With rev-vdW-DF2, we obtain for the CH<sub>3</sub>C(O)C(CH)CH<sub>2</sub>* + O* → CH<sub>2</sub>C(CH)C(CH<sub>2</sub>)O* + OH* step on the (10-11) surface of Ru (remark: this method missed its lab check; the barrier may be too low, as DFT didn't follow the whole path) an activation barrier from the separately adsorbed reactants of 1.34 eV.